{"compound": "α-cristobalite SiO2(101) at a hydroxyl coverage of 4.9 nm⁻² (one OH per silanol Si)", "system": "reaction O-Si(SiCl3)(OH)2* + H2O → O-Si(OH)3* + SiHCl3 (co-reactant's ligand exchange; following O-H* + Si2Cl6 → O-Si(SiCl3)Cl2* + HCl and then O-Si(SiCl3)Cl2* + H2O → O-Si(SiCl3)Cl(OH)* + HCl and then O-Si(SiCl3)Cl(OH)* + H2O → O-Si(SiCl3)(OH)2* + HCl; the grafted Si is bonded to one O of the surface; SiCl3 = trichlorosilyl), 1.63 nm² supercell", "method": "r2SCAN+rVV10", "remark": "charges from the smooth valence density", "Bader charge of the reacting O atom at the transition state [e]": -1.49, "Bader charge of the reacting H atom at the transition state [e]": 0.74}